When Na3CrF6 (space group P21/c) is calculated with r2SCAN+U, the density is 3.21 g/cm³ and the energy above competing phases is -40 meV/atom.

We ran r2SCAN+rVV10 on InAsTe<sub>3</sub> (space group Cm, no. 8) and found that its energy of formation is -0.18 eV/atom.

We ran the RPA on formation and cohesion (on r2SCAN's orbitals) on CaSb<sub>4</sub>Te<sub>7</sub> (space group P-3m1, no. 164) and found that its cohesive energy by the RPA is 2.70 eV per atom and its formation energy by the RPA is -0.36 eV per atom.

We ran r2SCANh on ZrPdSn (space group P63/mmc) and found that its energy of formation is -0.75 eV/atom.